Crystal; Space group; Case; Method; Remark; Result
PbHgSe2; -; two-dimensional (2D) nanosheet, biaxially strained in plane by +1.5%; r2SCAN meta-GGA; doubtful; E_vac − E_VBM 6.28 eV
H4MgO2Cl2; C2/m; using the H4FeO2Cl2 cell parameters; HSEsol; -; computed minimum direct band gap 6.669 eV